First-principles data

1. double perovskite AlO6Sr2Ta: r2SCAN meta-GGA average volume per atom 12 A^3/atom